Computed values

Formula	Symmetry	Case	Method	Peak thermoelectric power factor (PF) for electrons at 300 K with a constant relaxation time of 10 fs [μW/(cm K²)]	Best-axis power factor S²σ at optimal electron doping at 300 K for a relaxation time of 10 fs [μW/(cm K²)]	Conductivity effective mass at a hole concentration of 10²⁰ cm⁻³ and 300 K [m_0]	Peak thermoelectric power factor (PF) for holes at 300 K with a constant relaxation time of 10 fs [μW/(cm K²)]	Maximum p-type power factor along the best axis at 300 K (τ = 10 fs) [μW/(cm K²)]
chalcopyrite MgSnAs2	I-42d	temperature: 300, doping: 20	r²SCAN with spin-orbit coupling	1.1	1.1	0.67	7.9	8.7